Computed values

Q: What does ensemble Monte Carlo (on r2SCAN's valleys corrected by HSE06) give for Sr2Zn2As3 in C2/m (remark: with couplings borrowed from higher states)?
A: The drift velocity of electrons at 20 kV/cm is 0.588 10⁷ cm/s.

Task: estimate the ensemble Monte Carlo (on r2SCAN's valleys corrected by HSE06) result for ordered InTe0.5Se0.5 in P-6m2.
Answer: drift velocity of electrons at 20 kV/cm 0.959 10⁷ cm/s

Task: estimate the ensemble Monte Carlo (on r2SCAN's valleys corrected by HSE06) result for AgMg2InTe4 in I-42m.
Answer: drift velocity of electrons at 20 kV/cm 1.108 10⁷ cm/s

Task: estimate the ensemble Monte Carlo (on r2SCAN's valleys corrected by HSE06) result for Ag2O3 (disilver trioxide) in Fdd2.
Answer: drift velocity of electrons at 20 kV/cm 0.237 10⁷ cm/s

Task: estimate the ensemble Monte Carlo (on r2SCAN's valleys corrected by HSE06) result for BaPd2S4 in P21/m.
Answer: drift velocity of electrons at 20 kV/cm 0.139 10⁷ cm/s

Task: estimate the ensemble Monte Carlo (on r2SCAN's valleys corrected by HSE06) result for Cu3PSe3S in Cm.
Answer: drift velocity of electrons at 20 kV/cm 0.565 10⁷ cm/s